Simulation summary

Task: estimate the DFT (PBE) result for Ti<sub>2</sub>ZrO (Cmmm) (+5.4% shear strain between [001] and [100]).
Answer: mean density of states in a window of roughly ±0.2 eV centred on E<sub>F</sub> 0.768 states/eV per atom, E<sub>strained</sub> − E<sub>unstrained</sub> 7.139 meV per atom and τ 2.625 GPa

Q: What does DFT-LDA give for IrO2 (P42/mnm)?
A: The mean density of states in a window of roughly ±0.2 eV centred on E<sub>F</sub> is 0.474 states/eV per atom.

Task: estimate the AM05 result for GaLiGe (P6<sub>3</sub>mc) (-2% biaxial strain in the (0001) plane) (remark: doubtful).
Answer: mean density of states in a window of roughly ±0.2 eV centred on E<sub>F</sub> 0.051 states/eV per atom

Q: What does DFT (PBE) give for a two-dimensional crystal of GaHgSSe (-1% biaxial strain in its plane)?
A: The mean density of states in a window of roughly ±0.2 eV centred on E<sub>F</sub> is 0.352 states/eV per atom, the E<sub>strained</sub> − E<sub>unstrained</sub> is 1.631 meV per atom and the average in-plane stress σ<sub>2D</sub> (+ tensile, − compressive) is -0.846 N/m.

Q: What does DFT (PBEsol) give for PtCu5 (P4/mmm) (on the lattice of NiCu5)?
A: The mean density of states in a window of roughly ±0.2 eV centred on E<sub>F</sub> is 0.375 states/eV per atom.

Task: estimate the DFT-LDA result for PdPtNi6 (Pmm2) (spins ferromagnetic).
Answer: mean density of states in a window of roughly ±0.2 eV centred on E<sub>F</sub> 1.843 states/eV per atom, spin polarization near the Fermi level -76.93 % and highest spin magnetic moment among all atomic sites 0.713 μB

Task: estimate the rSCAN result for a two-dimensional crystal of TiSTe (+0.75% uniaxial strain in its plane, at right angles to a shortest lattice vector).
Answer: mean density of states in a window of roughly ±0.2 eV centred on E<sub>F</sub> 0.253 states/eV per atom

Task: estimate the PBE+D3(BJ) result for SnMgO<sub>2</sub>I<sub>2</sub> (Pmm2) (on the lattice of MgGeO2I2).
Answer: mean density of states in a window of roughly ±0.2 eV centred on E<sub>F</sub> 0.280 states/eV per atom

Q: What does DFT (r2SCAN) give for MoNBr (Cmmm) (at 6 GPa)?
A: The mean density of states in a window of roughly ±0.2 eV centred on E<sub>F</sub> is 0.633 states/eV per atom.

Q: What does r2SCAN+rVV10 give for PtRu<sub>3</sub> (Pm-3m) (on the lattice of Fe3Pt)?
A: The mean density of states in a window of roughly ±0.2 eV centred on E<sub>F</sub> is 0.879 states/eV per atom and the ⟨v<sub>F</sub>⟩ is 6.603 10⁵ m/s.

Task: estimate the DFT (PBEsol) result for Cr<sub>2</sub>Ti<sub>2</sub>MoN<sub>5</sub> (R3m) (on the lattice of ZrTi2Cr2N5).
Answer: mean density of states in a window of roughly ±0.2 eV centred on E<sub>F</sub> 0.391 states/eV per atom, spin polarization near the Fermi level -22.34 % and highest spin magnetic moment among all atomic sites 2.409 μB

Q: What does DFT (PBEsol) give for Ga2NSb (P3m1) (at 5 GPa)?
A: The mean density of states in a window of roughly ±0.2 eV centred on E<sub>F</sub> is 0.233 states/eV per atom and the ⟨v<sub>F</sub>⟩ is 9.372 10⁵ m/s.

Q: What does DFT-LDA give for Ca<sub>4</sub>As<sub>2</sub>S (P3m1) (remark: doubtful)?
A: The mean density of states in a window of roughly ±0.2 eV centred on E<sub>F</sub> is 0.568 states/eV per atom.

Task: estimate the DFT-LDA result for PdReS4 (P2/m) (on the lattice of PtReS4).
Answer: mean density of states in a window of roughly ±0.2 eV centred on E<sub>F</sub> 0.564 states/eV per atom

Q: What does DFT (r2SCAN) give for CuO (P4<sub>2</sub>/mmc)?
A: The mean density of states in a window of roughly ±0.2 eV centred on E<sub>F</sub> is 0.542 states/eV per atom and the ⟨v<sub>F</sub>⟩ is 3.043 10⁵ m/s.

Q: What does DFT (PBE) give for CuPd<sub>3</sub> (Cmmm) (-1.6% biaxial strain in the (001) plane)?
A: The mean density of states in a window of roughly ±0.2 eV centred on E<sub>F</sub> is 1.129 states/eV per atom, the ⟨v<sub>F</sub>⟩ is 3.189 10⁵ m/s and the mean in-plane stress (negative in compression) is -4.071 GPa.

Q: What does WC give for AuY<sub>2</sub>O<sub>4</sub> (I4/mmm) (remark: doubtful)?
A: The mean density of states in a window of roughly ±0.2 eV centred on E<sub>F</sub> is 0.060 states/eV per atom.

Task: estimate the DFT (PBE) result for AlNiZr (P-62m).
Answer: mean density of states in a window of roughly ±0.2 eV centred on E<sub>F</sub> 0.544 states/eV per atom

Task: estimate the DFT-LDA result for L12 Ni3Fe (Pm-3m).
Answer: mean density of states in a window of roughly ±0.2 eV centred on E<sub>F</sub> 0.804 states/eV per atom, spin polarization near the Fermi level -59.55 % and highest spin magnetic moment among all atomic sites 2.748 μB
Experimentally, it has an ordered moment of 3 μB (for Fe, ordered alloy, approximate value, neutron scattering).

Q: What does LDA (VWN) give for MoTiN (I4<sub>1</sub>md)?
A: The mean density of states in a window of roughly ±0.2 eV centred on E<sub>F</sub> is 0.873 states/eV per atom.

Task: estimate the DFT (r2SCAN) result for IrSrBa<sub>2</sub>O<sub>6</sub> (Fm-3m) (remark: not the ground state).
Answer: mean density of states in a window of roughly ±0.2 eV centred on E<sub>F</sub> 0.932 states/eV per atom and highest spin magnetic moment among all atomic sites 0.000 μB

Q: What does r2SCAN+rVV10 give for PtSTe (R3m) (remark: doubtful)?
A: The mean density of states in a window of roughly ±0.2 eV centred on E<sub>F</sub> is 0.300 states/eV per atom.

Task: estimate the PBE+D3(BJ) result for HgSnSeTe (R3m) (remark: doubtful).
Answer: mean density of states in a window of roughly ±0.2 eV centred on E<sub>F</sub> 0.176 states/eV per atom

Q: What does DFT (r2SCAN) give for Hg2BiCl (R3m)?
A: The mean density of states in a window of roughly ±0.2 eV centred on E<sub>F</sub> is 0.183 states/eV per atom.

Q: What does DFT (PBEsol) give for Ti<sub>4</sub>CN<sub>3</sub> (Cmmm) (+0.5% biaxial strain in the (100) plane)?
A: The mean density of states in a window of roughly ±0.2 eV centred on E<sub>F</sub> is 0.360 states/eV per atom, the E<sub>strained</sub> − E<sub>unstrained</sub> is 0.862 meV per atom and the mean in-plane stress (negative in compression) is 3.096 GPa.

Q: What does SCAN give for Ru<sub>2</sub>Ca<sub>2</sub>N<sub>3</sub>F<sub>3</sub> (Fmm2)?
A: The mean density of states in a window of roughly ±0.2 eV centred on E<sub>F</sub> is 0.170 states/eV per atom.

Q: What does MS2 give for Ag<sub>6</sub>AuPd (P4/mmm) (-3% uniaxial strain along [001])?
A: The mean density of states in a window of roughly ±0.2 eV centred on E<sub>F</sub> is 0.237 states/eV per atom.

Q: What does LAK give for HfTi2Ta2N5 (R3m) (remark: doubtful)?
A: The mean density of states in a window of roughly ±0.2 eV centred on E<sub>F</sub> is 0.351 states/eV per atom.

Q: What does DFT (PBE) give for ordered CuCd<sub>0.5</sub>Zn<sub>0.5</sub>O<sub>2</sub> (Pm)?
A: The mean density of states in a window of roughly ±0.2 eV centred on E<sub>F</sub> is 0.816 states/eV per atom, the spin polarization near the Fermi level is -21.58 % and the highest spin magnetic moment among all atomic sites is 0.221 μB.

Q: What does GFN1-xTB (tight binding) give for ordered Sn<sub>0.1</sub>Ge<sub>0.9</sub> (Imm2) (-2% biaxial strain in the (100) plane)?
A: The mean density of states in a window of roughly ±0.2 eV centred on E<sub>F</sub> is 0.050 states/eV per atom.

Q: What does revTPSS give for VWC<sub>2</sub> (Pmm2) (+3% biaxial strain in the (001) plane, other dimensions held)?
A: The mean density of states in a window of roughly ±0.2 eV centred on E<sub>F</sub> is 0.765 states/eV per atom and the ⟨v<sub>F</sub>⟩ is 2.944 10⁵ m/s.

Q: What does DFT-LDA give for ScLa<sub>3</sub>Ge<sub>3</sub> (P-6m2) (remark: doubtful)?
A: The mean density of states in a window of roughly ±0.2 eV centred on E<sub>F</sub> is 0.401 states/eV per atom.